{"compound": "half-Heusler HfRhAs", "system": "neutral point defect Vac_Hf, relative to the pure elements, supercell of 24 atoms", "method": "LDA", "remark": "doubtful: it includes the strain energy of another functional's geometry", "E_f [eV]": 4.9}
{"compound": "KBiSTe", "space_group": "R3m, No. 160", "system": "neutral point defect Bi_S, relative to the pure elements, supercell of 28 atoms", "method": "r2SCAN+D4", "E_f [eV]": 2.8}
{"compound": "Ti-Ir-Co-Al compound TiIr2Co3Al2", "space_group": "P-4m2, No. 115", "system": "neutral point defect Vac_Co (14-fold site), relative to the pure elements, supercell of 32 atoms", "method": "MACE-MPA-0 (machine-learned potential)", "E_f [eV]": 0.9}
{"compound": "tin germanide Sn7Ge9", "space_group": "P1, No. 1", "system": "neutral point defect Sn_Ge (site 8 of 9), 32-atom supercell, Sn-rich conditions", "method": "PET-OMat-S (machine-learned potential)", "E_f [eV]": 0.0}
{"compound": "CaPt7Bi2P2", "space_group": "I4/mmm", "system": "neutral P vacancy, 24-atom cell, from the pure elements", "method": "HSE06", "remark": "doubtful: it includes the strain energy of another functional's geometry", "E_f [eV]": 3.5}
{"compound": "Rh-Co-Ni-Al compound RhCoNi4Al6", "space_group": "Pmm2, No. 25", "system": "neutral point defect Co_Al (next to 6 Al, 2 Co, 4 Ni and 2 Rh), relative to the pure elements, supercell of 24 atoms", "method": "r2SCAN+rVV10", "remark": "doubtful: it includes the strain energy of another functional's geometry", "E_f [eV]": 1.7}
{"compound": "LaHfCo10", "space_group": "Pmmm", "system": "neutral Co vacancy (site 2 of 5), 24-atom cell, from the pure elements", "method": "r²SCAN", "E_f [eV]": 1.2}
{"compound": "In6N5As", "space_group": "P3m1", "system": "neutral N vacancy (site 2 of 5), 36-atom cell, from the pure elements", "method": "HSE06", "remark": "doubtful: it includes the strain energy of another functional's geometry", "E_f [eV]": 2.0}
{"compound": "Ni-Au compound Ni7Au2", "space_group": "P-31m, No. 162", "system": "neutral point defect Vac_Au, 27-atom supercell, Au-rich conditions", "method": "PET-OMat-S (machine-learned potential)", "E_f [eV]": 0.4}
{"compound": "Ge4SSe3", "space_group": "Pc, No. 7", "system": "neutral point defect Vac_Ge (site 4 of 4), relative to the pure elements, supercell of 32 atoms", "method": "r2SCAN+rVV10", "E_f [eV]": 1.3}
{"compound": "barium lead titanium oxide BaPbTi2O6", "space_group": "Amm2, No. 38", "system": "neutral point defect Vac_O (site 4 of 4), relative to the pure elements, supercell of 30 atoms", "method": "MACE-MPA-0 (machine-learned potential)", "remark": "doubtful: it relaxed to a cell whose proportions differ from the given one's by over 8%", "E_f [eV]": 5.2}
{"compound": "CuAsO2", "system": "neutral point defect Vac_O in a sheet, relative to the pure elements, supercell of 32 atoms", "method": "r²SCAN", "E_f [eV]": 3.5}
{"compound": "Zn-Al compound Zn7Al", "space_group": "C2/m, No. 12", "system": "neutral point defect Vac_Zn (next to 4 Al and 8 Zn), 32-atom supercell, Al-rich conditions", "method": "HSE06", "remark": "doubtful: it includes the strain energy of another functional's geometry", "E_f [eV]": 0.3}
{"compound": "cesium potassium palladium hydride CsKPdH4", "space_group": "I-4m2, No. 119", "system": "neutral point defect H_i, relative to the pure elements, supercell of 56 atoms", "method": "PBEsol", "E_f [eV]": 0.7}
{"compound": "Ca-Mg-Cu compound CaMg2Cu2", "space_group": "I4/mmm, No. 139", "system": "neutral point defect Ca_Cu, relative to the pure elements, supercell of 25 atoms", "method": "r2SCAN+D3(BJ)", "E_f [eV]": 1.6}
{"compound": "barium calcium tin oxide Ba4CaSn3O12", "space_group": "Im-3m, No. 229", "system": "neutral point defect C_i, relative to the pure elements, supercell of 40 atoms", "method": "MACE-MPA-0 (machine-learned potential)", "E_f [eV]": -4.2}